First-principles data

compound	symmetry	system	functional	remark	result
cubic Sc2O3	Ia-3	Br incorporated on the O sublattice (BrO)	DD-RSH-CAM	this method missed its lab check on levels	ZPL (e⁻ capture at q = +2) 5.72 eV; relaxation energy for electron capture in charge state +2 1.47 eV; average vibrational quantum for electron capture by a centre of charge +2 57 meV; lower bound on the HR factor for electron capture at charge +2 25.8; classical barrier for nonradiative electron capture in the +2 charge state 3.09 eV; Eem (radiative e⁻ capture, initial charge +2) 4.26 eV
luzonite Ga0.75Al0.25As	P-43m	Fe incorporated on the Ga sublattice (FeGa), atomically ordered alloy	HSE06	this method missed its lab check on levels	ZPL (e⁻ capture at q = 0) 1.22 eV; relaxation energy for electron capture in charge state 0 0.09 eV; Eem (radiative e⁻ capture, initial charge 0) 1.13 eV; PL FWHM (300 K, electron capture, initial charge 0) 0.16 eV
ordered In0.25Al0.75As	P-43m	Ru interstitial (Ru_i), atomically ordered alloy	HSE06	a lower state may be missing; this method missed its lab check on levels	ZPL (e⁻ capture at q = +1) 1.29 eV; relaxation energy for electron capture in charge state +1 0.22 eV; average vibrational quantum for electron capture by a centre of charge +1 26 meV; lower bound on the HR factor for electron capture at charge +1 8.3; classical barrier for nonradiative electron capture in the +1 charge state 1.33 eV; Eem (radiative e⁻ capture, initial charge +1) 1.08 eV
BN	F-43m	Pd on B's site	r2SCAN with HSE06 band edges	-	0–0 transition energy for hole capture starting from charge state -1 3.55 eV; reorganisation energy λ for hole capture by a centre of charge -1 0.48 eV; average phonon energy for hole capture in charge state -1 119 meV; lower bound on the Huang–Rhys factor S for hole capture in charge state -1 4.1; classical energy barrier for hole capture by multiphonon emission at charge -1 4.86 eV; FWHM at room temperature of the luminescence from hole capture by a centre of charge -1 0.57 eV
Zn4SeS3	P-43m	Sn on Zn's site, an ordered alloy	HSE06	a charge may not be stable	0–0 transition energy for hole capture starting from charge state 0 1.55 eV; reorganisation energy λ for hole capture by a centre of charge 0 0.63 eV; average phonon energy for hole capture in charge state 0 28 meV; lower bound on the Huang–Rhys factor S for hole capture in charge state 0 22.8; classical energy barrier for hole capture by multiphonon emission at charge 0 0.33 eV; peak emission energy Eem for hole capture at charge 0 (if radiative) 0.92 eV
ordered Ga0.5Al0.5Sb	P-4m2	Mo incorporated on the Al sublattice (MoAl), atomically ordered alloy	r2SCAN+rVV10 with HSE06 band edges	-	0–0 transition energy for hole capture starting from charge state 0 0.67 eV; reorganisation energy λ for hole capture by a centre of charge 0 0.18 eV; average phonon energy for hole capture in charge state 0 16 meV; lower bound on the Huang–Rhys factor S for hole capture in charge state 0 10.7; classical energy barrier for hole capture by multiphonon emission at charge 0 0.35 eV; FWHM at room temperature of the luminescence from hole capture by a centre of charge 0 0.23 eV
quartz-type germanium oxide	-	Gd substitutional on Ge	r2SCAN with HSE06 band edges + a polaron self-interaction correction	this method missed its lab check on levels	ZPL (e⁻ capture at q = 0) 3.06 eV; relaxation energy for electron capture in charge state 0 1.21 eV; average vibrational quantum for electron capture by a centre of charge 0 55 meV; lower bound on the HR factor for electron capture at charge 0 21.7; classical barrier for nonradiative electron capture in the 0 charge state 0.71 eV; PL FWHM (300 K, electron capture, initial charge 0) 0.68 eV
ordered Mg0.75Cd0.25Te	P-43m	C incorporated on the Cd sublattice (CCd), atomically ordered alloy	HSE06	-	ZPL (e⁻ capture at q = +1) 1.73 eV; relaxation energy for electron capture in charge state +1 0.34 eV; average vibrational quantum for electron capture by a centre of charge +1 24 meV; lower bound on the HR factor for electron capture at charge +1 14.2; classical barrier for nonradiative electron capture in the +1 charge state 1.42 eV; Eem (radiative e⁻ capture, initial charge +1) 1.39 eV